Computed values

Q: What does one-shot HSE06 on r²SCAN+rVV10 orbitals and geometries give for a free-standing (111) slab of polar orthorhombic (Pca21) ZrO2 with 4 cation layers (P along c, 1 F⁻ adsorbed on the P+ surface and 1 F substituting for O on the P− surface per 46 Å²) (remark: this method missed its lab check; the k-mesh can miss a band edge)?
A: The ionisation energy (from the bulk band edge, polarization's positive face) is 8.29 eV and the ionisation energy (from the bulk band edge, polarization's negative face) is 7.99 eV.

Task: estimate the RPBE on rescaled r²SCAN geometries result for a freestanding 3.01 nm (100) film of tungsten (W) (space group Im-3m, No. 229) (19-atomic-layer-thick film) (remark: not checked against measurements).
Answer: excess energy over the bulk crystal (0 K) 0.258 eV/atom and excess energy per nominal surface area (0 K) 3.84 J/m²

Task: estimate the optB88-vdW//rev-vdW-DF2 result for NH2 overlayer on Cu(111) (supercell area of 0.9 nm²).
Answer: mean formation energy per adsorbate (1.1 per nm², against NH3(g) and H2(g)) 0.05 eV, mean formation energy per adsorbate (4.4 per nm², against NH3(g) and H2(g)) 0.03 eV, mean formation energy per adsorbate (6.7 per nm², against NH3(g) and H2(g)) 0.06 eV, mean formation energy per adsorbate (8.9 per nm², against NH3(g) and H2(g)) 0.04 eV, mean formation energy per adsorbate (11.1 per nm², against NH3(g) and H2(g)) 0.34 eV and mean formation energy per adsorbate (13.3 per nm², against NH3(g) and H2(g)) 0.51 eV

Q: What does r²SCAN ΔSCF on r²SCAN+rVV10 geometries give for a surface Ru atom (bonded to 6 Al and 4 Ru, and to C of the adsorbate; 0.1 Å above the adsorbate-free surface's top heavy atom; one of 2 alike) beside reacted InMe3 (split into CH3In (on Al and Ru) and 2 × CH3 (on Al and Ru)) on bare RuAl(110) (coverage 1.00 per nm²) (remark: its lab check passed, but had no case like this; its calibration, in a metal, may not carry over; other products may be lower)?
A: The core-level Ru 3d5/2 binding energy (from the Fermi level, calibrated to one measured line) is 278.79 eV.

Task: estimate the r²SCAN ΔSCF on r²SCAN+rVV10 geometries result for a surface Ti atom (bonded to 5 N, and to Cl of the adsorbate; 0.1 Å below the adsorbate-free surface's top heavy atom; one of 3 alike) beside intact adsorbed Si(nPr)Cl3 on bare TiN (100) substrate (0.86 nm⁻² coverage) (remark: its lab check passed, but had no case like this; its calibration, in a metal, may not carry over; at best metastable, as a reacted form is lower; a bond of the surface opens).
Answer: core-level Ti 2p3/2 binding energy (from the Fermi level, calibrated to one measured line) 454.82 eV

Q: What does ωB97M-V//ωB97X-D3(BJ) give for gaseous ZrCp (name: (cyclopentadienyl)zirconium) (remark: a ground state's spin is unsure)?
A: The ground-state spin multiplicity is 4.

Task: estimate the scalar-relativistic CCSD(T) result for an isolated neutral Mg–Y atom pair (lowest-energy electronic solution found, vs. two non-interacting atoms) (remark: not checked against measurements).
Answer: interaction energy (1.2 Å apart) 48.99 eV, interaction energy (1.3 Å apart) 34.35 eV, interaction energy (1.4 Å apart) 24.37 eV, interaction energy (1.6 Å apart) 12.66 eV, interaction energy (2.4 Å apart) 1.387 eV and interaction energy (2.8 Å apart) 0.223 eV

Q: What does PBE0-D3(BJ)/SMD//B3LYP-D4 give for aqueous-phase Ge–H bond cleavage by H2O in a GeH2(GeH3)–H cluster representing germanium (3 additional explicit water molecules, pure water, direct pathway without an adduct) (remark: this method missed its lab check; ωB97M-V's barriers for Ge and SiGe are far above those from measured etch rates)?
A: The Gibbs energy barrier at 25 °C (largest rise from the reactants or any minimum reached first) is 177.7 kJ/mol and the log10 of the Eyring rate per bond in s⁻¹ (25 °C, in pure water) is -18.3.

Task: estimate the PBEsol on r²SCAN geometries result for an extra In atom in amorphous Si4O5N2 (charge +1, Fermi level at mid-gap, mean over cells' lowest sites) (remark: not checked against measurements; a learned potential made the glass).
Answer: solution energy (against bulk In) 0.73 eV and solution energy (against a free In atom) -2.00 eV

Task: estimate the HSE06 + Boltzmann transport with a constant mean free path result for Nb7As4 (space group C2/m, No. 12) (relaxed using the r2SCAN functional, b the shortest axis and a the longest) (remark: the same calculation in r2SCAN missed its lab check).
Answer: apparent carrier density from the size of the mean Hall coefficient at 295 K 9.79 ×10²² cm⁻³ and Hall mobility at 295 K per nm of mean free path 0.281 cm²/(V s)

Task: estimate the r²SCAN+rVV10 result for one N2 molecule in Si27C18O45H54 model of organosilicate glass (SiCOH) with a methyl-to-silicon ratio of 2:3 (most stable location in one simulation box, center-to-nearest-atom distance in undisturbed glass: 2.72 Å, shortest contact: N···H 2.64 Å) (remark: not checked against measurements; the glass is a bond-switching model).
Answer: solution energy (from the free gas, negative if bound) -0.24 eV and zero-point correction to the solution energy 0.03 eV

Q: What does harmonic transition-state theory on RPBE//rev-vdW-DF2 give for the dissociation of adsorbed SiH3 into adsorbed SiH2 and H on Ru(0001)?
A: The log10 of the backward rate constant in s⁻¹ (300 °C, per site at unit coverages) is 12.2.

Q: What does CCSD(T)//ωB97X-D3(BJ) give for Br⁻ formation from gaseous SeO2Br2 by electron-induced ion-pair dissociation, leaving a rearranged SeO2Br⁺ fragment (remark: not checked against measurements)?
A: The thermochemical threshold energy at 0 K is 7.18 eV.

Q: What does r²SCAN+rVV10//rev-vdW-DF2 give for Rh(CO)4 adsorbed on Rh(111) with a precoverage of 4.0 CO nm⁻² (supercell area of 1.01 nm²) (remark: the same calculation in rev-vdW-DF2 missed its lab check on clean surfaces; a ligand is bound by another atom than usual; the slab's lower magnetic state isn't used)?
A: The formation energy (against Rh(s), CH4(g), H2O(g) and H2(g)) is 5.31 eV and the change in adsorption energy from the clean surface (positive if weaker) is 0.17 eV.

Task: estimate the LAK on r²SCAN geometries result for an O atom (bonded to 1 In, 1 Ga and 1 Zn; 2.71 Å from the defect) at an O vacancy (charge 0; the missing O was bonded to 1 In, 1 Ga and 1 Zn; nearest metals Ga at 1.7 Å, In at 1.8 Å, Zn at 2.5 Å, Zn at 3.3 Å and Zn at 3.5 Å) in amorphous oxide with a metal composition of In:Ga:Zn = 1:3:6 (remark: such values missed their lab check; a learned potential made the glass).
Answer: quadrupole coupling C_Q of ¹⁷O 3.73 MHz

Task: estimate the ωB97M-V/C-PCM//B3LYP-D4 result for Si-H oxidation in SiH(GeH3)2-H (SiGe model cluster) by CH3COOOH(aq) (microsolvated by 3 additional waters, 1 mol/L etchant, concerted oxidation) (remark: this method missed its lab check; the change with temperature is unreliable; B3LYP-D4 and ωB97M-V disagree, so the saddle may be misplaced; probably too high, as this functional overestimates saddles with a long O-O bond).
Answer: log10 of the Eyring rate per bond in s⁻¹ (80 °C, 1 mol/L of etchant) -12.0

Task: estimate the HSE06 on r²SCAN geometries result for a Ga atom (neighbours O at 1.85, 1.87, 1.93 and 1.95 Å; H at 1.77 Å; nearest metal Ga at 3.02 Å; 1.77 Å from the defect) at interstitial H (charge 0; as H on metal; nearest metals Ga at 1.8 Å, Ga at 1.9 Å, Ga at 2.4 Å, Ga at 2.9 Å and Ga at 3.0 Å) in amorphous Ga2O3 (remark: a learned potential made the glass; the structure isn't a minimum in HSE06; this method's Ga and In couplings were 30 to 70% too small in two measured radicals; the isotropic part lacks core polarization; this form is never the stable one in HSE06).
Answer: isotropic ⁶⁹Ga hyperfine coupling 133 MHz, principal ⁶⁹Ga hyperfine value (smallest in size) 100 MHz, principal ⁶⁹Ga hyperfine value (middle in size) 105 MHz and principal ⁶⁹Ga hyperfine value (largest in size) 193 MHz

Task: estimate the LAK on r²SCAN geometries result for an In atom (bonded to 5 O; to 6 O without the defect; 2.34 Å from the defect) at an O vacancy holding one H (charge +1; as H on metal; the missing O was bonded to 2 In and 2 Zn; nearest metals Zn at 1.8 Å, Zn at 2.0 Å, In at 2.3 Å, In at 2.6 Å and Ga at 3.4 Å) in amorphous oxide with a metal composition of In:Ga:Zn = 2:1:1 (remark: such values missed their lab check, which had only other elements; a learned potential made the glass).
Answer: quadrupole coupling C_Q of ¹¹⁵In 316 MHz

Q: What does DFT (r2SCAN) give for interstitial H at the metastable form of the coincidence interface of Al-terminated θ-CuAl2(001) with Ta-terminated WC-type TaN(0001) (1 solute per 1.08 nm², 3:15 surface unit cell match, twist angle 15°, TaN strain 0.1% and -3.7%) (remark: not checked against measurements; an idealized interface, with no sites tried inside the TaN; the clean interface may be only metastable; the fracture surfaces are metastable; the host has moments that may be an artifact; the conductor would break within itself first)?
A: The free-surface segregation energy from an interstitial site in bulk CuAl2 (negative if bound) (solute on the CuAl2 fracture surface) is -0.67 eV.

Q: What does LAK on r²SCAN geometries give for an O atom (bonded to 1 Ga and 2 Zn; 3.34 Å from the defect) at an O vacancy (charge +2; the missing O was bonded to 1 Ga and 2 Zn; nearest metals Zn at 2.3 Å, Zn at 3.0 Å, Ga at 3.4 Å, Zn at 3.5 Å and Ga at 3.6 Å) in amorphous InGaZnO4 (remark: such values missed their lab check; a learned potential made the glass; includes a lasting rearrangement of the glass)?
A: The quadrupole coupling C_Q of ¹⁷O is 4.32 MHz.

Task: estimate the r²SCAN on r²SCAN+rVV10 geometries result for a Cl atom (bonded to Si) of intact adsorbed SiH3Cl on bare NiAl (110) substrate (1.08 nm⁻² coverage) (remark: partly dissociated, with a bond stretched by over 18%; at best metastable, as a reacted form is lower).
Answer: Bader charge of Cl (ground state) -0.77 e, Bader charge of Cl (with the core hole, counting its charge) -0.08 e and adsorbate's gain of Bader electrons with the core hole (which overstates the charge transfer) 0.67

Task: estimate the PBEsol on r²SCAN geometries result for Li substituted at the W position in non-crystalline WN (mean across local environments, one per site) (remark: not checked against measurements; a learned potential made the glass).
Answer: substitution energy (against bulk Li and bulk W) -0.56 eV

Task: estimate the PBE0-D3(BJ)/SMD//B3LYP-D4 with no outer waters and a literature proton hydration energy result for the aqueous half-reaction [VOF2(HF)2(H2O)]⁺ + e⁻ ⇌ [VF4(H2O)2] (remark: the same calculation in ωB97M-V/SMD missed its lab check; the method's mean absolute error on like measurements is 0.38 V).
Answer: standard reduction potential vs SHE 2.81 V

Task: estimate the r²SCAN-D4//ωB97X-D3(BJ) result for the gas-phase dissociative ionization e⁻ + SiEt2Cl → SiEtCl⁺ + C2H5 + 2 e⁻ (remark: not checked against measurements).
Answer: thermochemical threshold energy at 0 K 10.39 eV

Q: What does r²SCAN+rVV10//rev-vdW-DF2 give for niobium diphosphide (NbP2) (space group C2/m, No. 12) (remark: not checked against measurements)?
A: The energy of formation (from solid Nb and black phosphorus) is -0.79 eV/atom.

Task: estimate the DFT (r2SCAN) result for off-center C on Al's site in Mo3Al (space group Pm-3n) (remark: another form has nearly the same energy).
Answer: relaxation volume (216-site supercell) -5.5 Å³, distance from the defect atom to the nearest Mo atom 2.20 Å, displacement of the C defect atom from the center of its site 0.76 Å and Bader charge of the C defect atom -1.24 e

Task: estimate the r²SCAN+rVV10 with HSE06 band edges result for the Ge_Hf defect in CdI2-type hafnium disulfide (atoms exchanged with reservoirs of the pure elements) (remark: not checked against measurements).
Answer: formation energy with Fermi level in mid gap 5.31 eV and most stable charge with Fermi level in mid gap 0.00 e

Task: estimate the CCSD(T)//ωB97X-D3(BJ) result for the gas-phase dissociative electron attachment e⁻ + AlCl3(SMe2) → AlCl2(SMe2) + Cl⁻ (remark: not checked against measurements).
Answer: thermochemical threshold energy at 0 K 1.74 eV

Task: estimate the r²SCAN + T-matrix and Boltzmann transport result for the W_B defect in boron nitride (BN) (space group F-43m, No. 216) (+1 charge state with 2 unpaired e⁻, excluding scattering by free carriers) (remark: this method missed its lab check on dopants that give free carriers; the defect's scattering is probably a little low; leaves out scattering by the defect's spin or reorientation).
Answer: lattice thermal conductivity at 300 K (1e17 defects/cm³) 808 W/(m K), lattice thermal conductivity at 300 K (1e18 defects/cm³) 778 W/(m K), lattice thermal conductivity at 300 K (1e19 defects/cm³) 627 W/(m K), lattice thermal conductivity at 300 K (1e20 defects/cm³) 279 W/(m K) and lattice thermal conductivity at 300 K (1e21 defects/cm³) 59.5 W/(m K)

Task: estimate the r²SCAN+rVV10//rev-vdW-DF2 result for Ni(CH3CH(CH3)NC(CH2)NCH(CH3)CH3)* dissociating to Ni* + CH3CH(CH3)NC(CH2)NCH(CH3)CH3* on NiSi(111) terminated by both Ni and Si (remark: the same calculation in rev-vdW-DF2 missed its lab check).
Answer: activation barrier from the adsorbed reactant 0.77 eV

Q: What does HSE06 + Boltzmann transport with a constant mean free path give for A15 Nb3Si (space group Pm-3n) (r2SCAN structure) (remark: not checked against measurements; the lattice has imaginary phonons at 295 K in one or more functionals)?
A: The transverse orbital magnetoresistance Δρ/ρ (averaged over three axes, with field times mean free path at 100 T nm) is 2.7 %, the transverse orbital magnetoresistance Δρ/ρ (averaged over three axes, with field times mean free path at 1000 T nm) is 50 %, the longitudinal orbital magnetoresistance Δρ/ρ (averaged over three axes, with field times mean free path at 100 T nm) is 1.3 % and the longitudinal orbital magnetoresistance Δρ/ρ (averaged over three axes, with field times mean free path at 1000 T nm) is 18 %.

Task: estimate the r²SCAN+rVV10 result for RP Ba3Zr2O7 ((001) film at -2% biaxial strain, space group Ccce) (remark: not checked against measurements).
Answer: strain energy relative to the stress-free cell 142.4 meV per formula unit and mean in-plane stress (positive if tensile) -5.5 GPa